Computed values

compound	case	functional	remark	Fermi level above the 4H-SiC VBM at which charge states -3 and -4 have equal formation energy [eV]	E_CBM − ε(-3/-4) in 4H-SiC [eV]	-3/-4 CTL referenced to the VBM of amorphous SiO2 [eV]	E_CBM(a-SiO2) − ε(-3/-4) [eV]
C_i near the SiO2/4H-SiC(1-100) interface	0.9 Å into the 4H-SiC from interface 1, bonded to 3 C at charge +2, bonded to 3 C + 1 Si at charge -4	HSE06	one site in one model; one charge is only metastable; includes a wider rearrangement of the stack; the defect moves or rebonds away from this site; not converged with the cell's size; an unsure charge correction; this method missed its lab check	3.15	-0.02	5.30	2.17